Computed values

Cu<sub>2</sub>GaAlS<sub>4</sub> (I-4, No. 82), +3% uniaxial strain along [110], other dimensions held / r2SCAN meta-GGA / calculated band-gap energy: 1.55 eV
MoH<sub>3</sub>F<sub>3</sub> (R3m, No. 160), at 4 GPa / evGW0@r2SCAN / calculated band-gap energy: 5.37 eV